Simulation summary

## B8 magnesium telluride (11-24)
r2SCAN results
surface energy: 0.41 J/m^2

## titanium dioxide (TiO2) [C2/m, monoclinic]
HSE06 results
calculated lowest direct bandgap: 4.56 eV
lab value: TiO2 (anatase, I41/amd): smallest direct gap = 3.5 eV

## Nb6V3O11 [C2/m]
r2SCAN+U results
modulus of elasticity in shear: 109 GPa
Young's modulus E: 271 GPa

## Mo2SiTeSe5 [P2, monoclinic]
r2SCAN+rVV10 with independent particles and HSE06's gap results
polarization anisotropy of the absorption onset: 0.83 eV
IPA optical dielectric constant: 9.00
maximum theoretical power conversion efficiency (PCE) of a solar absorber layer 500 nm thick: 27.4 %
α(589 nm): 8.88 per μm

## Ti5Ga2C3 [R-3m]
r2SCAN results
mean atomic volume: 12.9 Å^3/atom

## Ta8Ag7NaO24 [Pm, monoclinic]
r2SCAN results
bulk modulus K: 170 GPa

## Sn7Te2Cl10 (3-20) [P1, triclinic]
r2SCAN+rVV10 results
remark: may be polar
surface energy: 0.24 J/m^2

## MgY3 [R-3m, rhombohedral]
r2SCAN results
mean atomic volume: 31.9 Å^3/atom

## Ti4AuAgCa2O12 [P42/nmc, tetragonal]
r2SCAN results
magnetization M: 0.00 Bohr magnetons per atom

## Zn3HgAg2Tl2As4Se12 (010) [P1, triclinic]
r2SCAN results
surface energy: 0.31 J/m^2

## Sr3Cr2Si3O12 [Ia-3d]
r2SCAN+U results
magnetization M: 0.00 Bohr magnetons per atom

## orthorhombic copper(II) tantalate [Pmmm, orthorhombic]
r2SCAN+U results
bulk modulus K: 195 GPa